[r2SCAN on r2SCAN+rVV10 geometries] freestanding (011)-oriented HfO2 thin film 8 cation layers thick, cut from the ferroelectric orthorhombic Pca2_1 phase, polar axis along c, 1×2 cell, OH⁻ added to the positive face and H⁺ to the negative face, 1 of each per 74 Å² cell (remark: not checked against measurements; includes the effect of the field from its faces' net charge; the bare film is only metastable): ΔE_rxn per pair of charges added to the faces (clean-slab reference, H2O consumed, exothermic if negative) = -3.462 eV
[harmonic transition-state theory on r2SCAN+rVV10//rev-vdW-DF2] SiH2Cl2* → SiHCl2* + H* over Si-terminated tetragonal WSi2(112) in the presence of 9.6 CO per nm², in-plane cell area 1.24 nm² (remark: the same calculation in rev-vdW-DF2 missed its lab check on clean surfaces' barriers; the layer has a lower arrangement that the search missed; the surface itself rearranges; counts from the reactant's rearranged layer; the top may be too high, as its layer is in a higher form than the reactant's; the search may have missed a lower arrangement of the layer; may include a further rebuilding of the surface; the layer is metastable; only an estimate, as no saddle converged): log10 of the reactive sticking probability at 300 °C, assuming no blocking by the layer = -16.7
[CCSD(T)//ωB97X-D3(BJ)] gas-phase dissociative electron attachment e⁻ + triaz → (CH3)2CHNN + NiPr⁻, parent molecule: the neutral radical of the 1,3-diisopropyltriazenido ligand (remark: not checked against measurements): thermodynamic threshold (T = 0 K) = 1.39 eV
[DFT (r2SCAN)] a-InGaZnO (In:Ga:Zn = 5:1:3), O atom (bonded to 1 Ga and 2 Zn; to 1 In, 1 Ga and 1 Zn without the defect; 2.71 Å from the defect) at interstitial H (charge -1; as a hydroxyl; nearest metals Zn at 2.3 Å, Zn at 2.4 Å, In at 2.5 Å, Zn at 2.7 Å and Ga at 2.8 Å) (remark: such values missed their lab check; a learned potential made the glass; the structure isn't a minimum in HSE06; it may ionize in a larger cell; metals trap two of the electrons, and in HSE06 such forms are almost never as stable as charge +1; includes a lasting rearrangement of the glass): ¹⁷O NMR quadrupolar coupling parameter C_Q = 3.86 MHz, quadrupolar asymmetry = 0.76
[LC-ωPBE-D3(BJ)/SMD//B3LYP-D4] the aqueous cleavage of the In-O bond of InCl2(H2O)-OIn(OH)2(H2O) (a cluster model of In2O3) by H2O2 (keeping its O-O bond), 3 further explicit waters, etchant at 1 mol/L, an alternative to the lowest path found, a path on which the metal first binds the new group (remark: this method missed its lab check; the metal has fewer neighbors than in many solids, so may react far more easily than its film; the metal may hold too few waters; ωB97M-V's barriers on metals are below measured ones; forms with a further bridge, which can be much lower, were left out): Gibbs energy of activation at 25 °C taken as the largest increase from the reactants or any preceding minimum = 37.2 kJ/mol
[r2SCAN+rVV10] GeS2 glass, reaction Ge-S + HBr → Ge-Br + H-S of one molecule with one Ge-S bond, for one representative 2.22 Å Ge–S bond, attacked Ge coordinated by 4 S, leaving S by 2 Ge, Ge–S–Ge angle 106° (remark: barely checked against measurements; a learned potential made the glass; probably about 0.2 eV too low, to judge by coupled cluster on molecules; the highest of 2 saddles): energy of the transition state with respect to the separated reactants (free molecule and glass) = 0.65 eV, energy barrier relative to the most stable pre-reaction complex at the bond = 0.99 eV
[optB88-vdW//rev-vdW-DF2] atomic I adsorbed on Ni/Si-terminated NiSi(111) precovered with 1.9 (EtCp) per nm², 1.54 nm² cell (remark: the same calculation in rev-vdW-DF2 missed its lab check on clean surfaces): adsorbate binding energy (negative = attractive) = -2.92 eV
[LAK on r2SCAN geometries] amorphous indium gallium oxide with an atomic In:Ga ratio of 1:5, Ga atom (neighbours O at 1.85, 1.85 and 1.85 Å; H at 1.59 Å; nearest metal Ga at 2.96 Å; 1.59 Å from the defect) at interstitial H (charge -1; as H on metal; nearest metals Ga at 1.6 Å, In at 2.3 Å, Ga at 3.0 Å, In at 3.1 Å and Ga at 3.2 Å) (remark: such values missed their lab check; a learned potential made the glass; usually not the lowest form at this charge): ⁷¹Ga QCC (C_Q) = -7.1 MHz, quadrupolar asymmetry = 0.77
[ωB97M-V/SMD//B3LYP-D4] aqueous cleavage of the Si-Ge bond of Si(OH)-Ge at a corner of a ten-atom cage cut from silicon and capped with H, as on a (111) face, with Si elsewhere (a cluster model of SiGe) by F⁻, extra explicit waters: 3, etchant: 1 M, mechanism: associative (remark: this method missed its lab check; the change with temperature is unreliable; ωB97M-V's barriers for Ge and SiGe are far above those from measured etch rates): Gibbs energy of activation at 80 °C taken as the largest increase from the reactants or any preceding minimum = 66.6 kJ/mol, base-10 logarithm of the per-bond Eyring rate in s⁻¹ at 80 °C and an etchant concentration of 1 mol L⁻¹ = 3.0
[HSE06 on r2SCAN geometries] amorphous indium gallium oxide with an atomic In:Ga ratio of 2:1, In atom (bonded to 5 O at 2.00 to 2.43 Å), quenched structure 7, no defects (remark: such values missed their lab check, which had only other elements; a learned potential made the glass): ¹¹⁵In nuclear quadrupole coupling constant (C_Q) = -301 MHz
[DFT (r2SCAN)] wurtzite gallium nitride (space group P63mc, No. 186), complex of the F interstitial and a P atom occupying a N lattice site (F_i–P_N), charge +1, Cs symmetry, local vibrational mode: the 3rd highest of 4, an asymmetric Ga-P-Ga stretch, in a phonon gap: KE(defect P)/KE(mode) = 0.73, fraction of the mode's kinetic energy on a Ga atom 2.22 Å from the defect's P atom = 0.12, fraction of the mode's kinetic energy on a Ga atom 2.21 Å from the defect's P atom = 0.11, tilt of the defect P atom's oscillation direction away from the c-axis = 89 °
[ωB97M-V/SMD//B3LYP-D4 with 12 explicit outer waters] [Sn(C2H7O7P2)(H2O)3]⁺ = [Sn(C2H6O7P2)(H2O)2] + H2O + H⁺ (aqueous), ligand, in any protonation state: 1-hydroxyethane-1,1-diphosphonate (remark: this method missed its lab check; the method's mean absolute error on like measurements is 1.6 log units): pK_a at 25 °C = -2.7, standard Gibbs energy of reaction (Δ_rG°) at 25 °C = -15.3 kJ/mol
[r2SCAN+rVV10] LiF(100), ligand transfer F* + CH3COCl → Cl* + CH3COF, which hands Cl to a top Li atom (originally bonded to 5 F), surface area of 1.18 nm² per cell (remark: not checked against measurements): adsorption energy before reaction (negative if bound) = -0.42 eV, ΔE_r from isolated reactants to desorbed products = 0.13 eV, ΔE from separated reactants to adsorbed products, prior to desorption = -0.39 eV, desorption energy (E_des) of the gas-phase product = 0.52 eV
[transition-state theory with Eckart tunneling on PBE0-D3(BJ)//ωB97X-D3(BJ)] the gas-phase protolysis TaCp(CO)4 + PH3 → Ta(PH2)(CO)4 + CpH (remark: the same calculation in ωB97M-V missed its lab check on rates): log₁₀[k_∞(100 °C)/(cm³ molec⁻¹ s⁻¹)] = -39.6, log₁₀[k_∞(200 °C)/(cm³ molec⁻¹ s⁻¹)] = -33.8, log₁₀[k_∞(300 °C)/(cm³ molec⁻¹ s⁻¹)] = -30.2, log₁₀[k_∞(400 °C)/(cm³ molec⁻¹ s⁻¹)] = -27.6
[r2SCAN+rVV10] hydroxylated (101) face of α-cristobalite SiO2 with 4.9 OH nm⁻² present as single silanols, band of the skeletal bend at Si bonded to four O (mixed with the Si-O stretch of O bonded to C and Si; torsion of OH bonded to Si; one mode per cell) at the reacting site after the step O-H* + Si(nPr)(OMe)3 → O-Si(OMe)3* + C3H8, in-plane cell area of 1.6 nm² (remark: the product may have lower forms): share of the assigned vibration in the band = 24 %
[LC-ωPBE-D3(BJ)/SMD//B3LYP-D4] the aqueous cleavage of the Ge-O bond of Ge(OH)3-OSiH3 (a cluster model of SiGe's oxide) by acid hydrolysis with H3O⁺, 4 further explicit waters, etchant at 1 mol/L, associative path (remark: this method missed its lab check; probably too high, as the hydronium must stay beside the bond): Gibbs energy of activation at 25 °C taken as the largest increase from the reactants or any preceding minimum = 58.0 kJ/mol, base-10 logarithm of the per-bond Eyring rate in s⁻¹ at 25 °C and an etchant concentration of 1 mol L⁻¹ = 2.6
[r2SCAN ΔSCF on r2SCAN+rVV10 geometries] pristine monoclinic ZrO2(-111), C atom (bonded to H and 3 F) of intact adsorbed CHF3, adsorbed at an areal density of 0.75/nm² (remark: its lab check passed, but had no case like this; less sure, as electrons probably drifted into a level that the hole pulls down): binding energy E_b of the carbon 1s level with respect to the vacuum level of the surface without adsorbates (calibrated to one measured line) = 297.86 eV
[RPBE//r2SCAN+rVV10] otherwise bare AlAs(110) surface, reaction Cl* + H* → HCl(g) (recombinative desorption) at two top atoms that face each other across a trough (Al-Cl and As-H), in-plane supercell area of 1.36 nm² (remark: r2SCAN+rVV10 missed its lab check on barriers; no saddle was found): energy barrier = 0.96 eV
[rev-vdW-DF2] Si2Cl6/Si-covered δ-Ni2Si(100) (b < a < c, Ni-terminated, 13.4 Si/nm²), in-plane cell area 1.05 nm²: adsorbate net charge from Bader charge analysis = -0.07 e, ΔΦ (after minus before adsorption) = -0.11 eV, largest harmonic frequency of the adsorbed species = 583 cm-1
[PW6B95-D3(BJ)//ωB97X-D3(BJ) (ωB97X-V for some structures)] gas-phase reaction MoOCl4 + Si(OCH3)(OSiH3)3 → Mo(OSi(OSiH3)3)(CH3O)Cl4, second reactant: a molecular model of a methoxy group; surface modeled: silica (remark: not checked against measurements): activation enthalpy at 298 K relative to the separated reactants on the singlet surface = 46.6 kJ/mol
[DFT (r2SCAN)] carbon at the coincidence-lattice interface between the (111) face of Cu and the (110) face of Mo, one impurity atom per 1.11 nm², near-coincidence match of 10:8 surface cells, in-plane rotation 5.3°, misfit accommodated by straining the molybdenum 0.3% and -1.7% (remark: not checked against measurements; an idealized interface, with no sites tried inside the Mo; the conductor would break within itself first): free-surface segregation energy from an interstitial site in bulk Cu (negative if bound) (solute on the Mo fracture surface) = -2.76 eV
[ωB97M-V/SMD//B3LYP-D4] aqueous cleavage of the Ge-O bond of Ge(GeH3)3-OH (a cluster model of germanium) by water, +3 explicit H2O, pure H2O, associative (remark: this method missed its lab check): reactant-complex free energy at 25 °C, referenced to the free reactants = 12.5 kJ/mol, Gibbs free energy of the intermediate (adduct) relative to the separated reactants at 25 °C = 106.8 kJ/mol, Gibbs free energy change from the separated reactants to the product complex at 25 °C = 14.0 kJ/mol
[HSE06 ΔSCF on r2SCAN geometries] amorphous Ga-Zn oxide (Ga:Zn = 1:2), O atom (of a hydroxyl; neighbours Ga at 1.99 Å (which has 3 O), Zn at 2.01 Å (4 O), Zn at 2.08 Å (4 O); H at 1.033 Å; 1.03 Å from the defect) at interstitial H (charge -1; as a hydroxyl; nearest metals Ga at 2.4 Å, Zn at 2.5 Å, Zn at 2.5 Å, Zn at 2.7 Å and Zn at 2.7 Å) (remark: a learned potential made the glass; metals trap two of the electrons, and in HSE06 such forms are almost never as stable as charge +1; includes a lasting rearrangement of the glass; without the cell's charged background, about 0.2 eV higher per unit of positive charge): O 1s XPS binding energy shift vs. the mean over O atoms in the defect-free film = 0.98 eV
[rev-vdW-DF2] CH3 on the (110) surface of molybdenum precovered with 2.9 (CH3)3CN species per nm², in-plane cell area 1.75 nm²: adsorbate net charge from Bader charge analysis = -0.53 e, ΔΦ (after minus before adsorption) = -0.06 eV, largest harmonic frequency of the adsorbed species = 2827 cm-1
[PBE0-D3(BJ)/SMD//B3LYP-D4 with 12 explicit outer waters] reaction of [Si(C2O4)2(OH)2]²⁻ with C2H2O4 in water to give [Si(C2O4)3]²⁻ plus 2 H2O, ligand, in any protonation state: oxalate (remark: not checked against measurements, and ωB97M-V/SMD's mean absolute error on binding constants is 2.5 log units): log K at 25 °C = 2.0
[LAK on r2SCAN geometries] Ge-substituted GaSb (F-43m, Ga-site dopant fraction 6.25%, dopant concentration 1.1×10²¹ cm⁻³), non-SOC calculation, ordered array of charge-neutral dopants, undoped r2SCAN+rVV10 cell parameters (remark: the same calculation in HSE06 missed its lab check; the Fermi level is uncertain; the sampled k-points may miss some valleys): Fermi energy E_F above the valence-band maximum (VBM) = 1.115 eV, doping-induced increase in optical bandgap = 0.409 eV
[PBEsol ΔSCF on r2SCAN+rVV10 geometries] pristine iridium (111) substrate, W atom (in F5W; bonded to 5 F, and to Ir of the surface) of the adsorbed product of the step WF6 → WF5* + F*, adsorbed at an areal density of 0.98/nm² (remark: not checked against measurements; the product may have lower forms; less sure for a transition metal in a compound): shift in W 4f7/2 core ionisation energy (binding energy plus adsorbate-free surface work function) relative to tungsten attached to 6 F in WF6 gas = -5.57 eV
[DFT (LDA)] w-Al0.75Sc0.25N with 6.25% Zr and 2.08% compensating vacancies on the cation sublattice, (0001) film under -3% biaxial strain, one quasirandom Al32Sc12Zr3N48 supercell, lowest of the unconstrained polarization-reversal paths found, 48 f.u. reversed (remark: not checked against measurements): ferroelectric switching barrier = 76.4 meV per formula unit
[DD-PBE0 on HSE06 geometries] HfSiO4 (space group I41/amd), N on O's site next to Si on Hf's site, charge 0, spin 1/2, about Cs symmetry: net spin magnetization summed over all Hf sites = -0.01 electrons, net spin magnetization summed over all N sites = 0.90 electrons, net spin magnetization summed over all O sites = 0.11 electrons, net spin magnetization summed over all Si sites = 0.00 electrons
[B3LYP-D4/C-PCM] second transition state in the aqueous cleavage of the Si-O bond of Si(OH)3-OH by OH⁻, 6 further explicit waters, etchant at 1 mol/L, associative path; at this point: Si-O breaks and H transfer: interatomic distance r(Si-O) for the bond to the departing group = 2.380 Å, modulus of the imaginary frequency ω_i = 186 cm-1
[DD-PBE0 on r2SCAN geometries] an extra Co atom in amorphous GeSe, charge +2, Fermi level at mid-gap, mean over cells' lowest sites (remark: not checked against measurements; a learned potential made the glass): solution energy relative to a free Co atom = -4.04 eV
[binary-encounter-Bethe (BEB) theory on G0W0 levels//ωB97X-D3(BJ)] gaseous GeO2, name: germanium dioxide (remark: not checked against measurements): Maxwellian-averaged ionization rate coefficient at an electron temperature of 2 eV = 7.1e-17 m³/s, Maxwellian-averaged ionization rate coefficient at an electron temperature of 3 eV = 7.9e-16 m³/s, Maxwellian-averaged ionization rate coefficient at an electron temperature of 5 eV = 6.4e-15 m³/s, Maxwellian-averaged ionization rate coefficient at an electron temperature of 10 eV = 3.7e-14 m³/s